r²SCAN run on Ga6P3AsSb2 [P3m1] finished: calculated gap between filled and empty levels = 0.000 eV
PBEsol run on lead diselenide (PbSe2) [I4/mcm], Mg replacing Pb, 1 in 8 finished: calculated gap between filled and empty levels = 0.000 eV
HSE06 run on Ga5InAs3Sb3 [Pm], Hg replacing Ga (site 5 of 5), 1 in 10 finished: calculated gap between filled and empty levels = 0.000 eV
GAM run on In4Al2N5P [P3m1], O substituting for N (site 5 of 5), 1 in 15 finished: calculated gap between filled and empty levels = 0.000 eV
HSE06 run on diarsenic triselenide (As2Se3) [C2/m], Ti replacing As (3-fold site), 1 in 12 finished: calculated gap between filled and empty levels = 1.068 eV, net spin moment of the cell = 1 μB, largest spin moment on one atom = 0.864 μB
PBEsol run on Ga2In5As7 [R3m], Ge replacing Ga (site 1 of 2), 25% Ge finished: calculated gap between filled and empty levels = 0.000 eV
r²SCAN+rVV10 run on Al4Ga3As6Sb [Imm2], neutral native Al interstitial, 28-atom cell finished: calculated gap between filled and empty levels = 0.000 eV
r²SCAN+SOC run on Al3GaIn4Sb8 [R3m], neutral vacant Sb site (next to 1 Ga and 3 In), 32-atom cell finished: calculated gap between filled and empty levels = 0.000 eV